According to harmonic transition-state theory on r2SCAN+rVV10//rev-vdW-DF2, the reaction Ru(C2H5)Cp(CO)2* + O* → Ru(CH3CH)Cp(CO)2* + OH* on Ru(0001) precovered with 7.5 O per nm² (1.59 nm² cell) (remark: the same calculation in rev-vdW-DF2 missed its lab check on clean surfaces' barriers; an adsorbed state may be short-lived; may be too fast, as any rise to the separated fragments isn't counted) has a log10 of the site-normalized forward rate constant in s⁻¹ at unit coverages, 200 °C of 2.1, a log10 of the site-normalized forward rate constant in s⁻¹ at unit coverages, 300 °C of 3.9 and a log10 of the site-normalized forward rate constant in s⁻¹ at unit coverages, 400 °C of 5.3. At the harmonic transition-state theory on r2SCAN+rVV10//rev-vdW-DF2 level, the reaction SiH2Br* → SiHBr* + H* on Mo(110) (remark: the same calculation in rev-vdW-DF2 missed its lab check on barriers) shows a 200 °C forward rate constant, log10(k/s⁻¹) of 12.7, a 300 °C forward rate constant, log10(k/s⁻¹) of 12.8, a 400 °C forward rate constant, log10(k/s⁻¹) of 12.9 and a log10 k_b (s⁻¹ per site, unit coverages) at 300 °C of 7.9.